Simulation summary

formula & symmetry & case & functional & remark & result \\
\hline
simple cubic silicon & - & -2% equibiaxial strain in (111) & PET-OMAD-S (machine-learned potential) & - & strain energy 3.178 meV/atom; average of the two in-plane principal stresses (tension taken as positive) -1.581 GPa \\
cubic STO & Pm-3m & +1.6% equibiaxial strain in (001) & DFT-LDA & - & strain energy 7.114 meV/atom; average of the two in-plane principal stresses (tension taken as positive) 6.303 GPa \\
Hf1 Nb1 O6 Pb2 & P4/mmm & ε_[001] = +1%, uniaxial & revTPSS & doubtful: it includes the strain energy of another functional's geometry & strain energy -0.748 meV/atom \\
S1 Se1 Sn1 & P2_1/m & +1.6% (100) biaxial strain, out-of-plane dimension fixed & MACE-MPA-0+D3(BJ) (machine-learned potential) & - & strain energy 5.394 meV/atom; average of the two in-plane principal stresses (tension taken as positive) 2.160 GPa \\